DFT results

## rhombohedral SnSi4Te4Se (R3m)
HSE06 results
calculated minimum vertical gap between the valence and conduction bands: 0.28 eV
calculated band gap with SOC: 0.21 eV